First-principles data

PBEsol+DMFT run on magnesium vanadium chromium oxide (Mg6VCrO8) (space group P4/mmm, no. 123), neutral magnesium monovacancy (site 1 of 3), 32-atom host supercell finished: largest lasting moment of a d shell in the paramagnet = 2.950 μB, largest instantaneous moment of a d shell = 3.053 μB
hybrid DFT (HSE06) run on Al5Ga3N4P4 (space group P1, no. 1) finished: volume = 15.0 Å³ per atom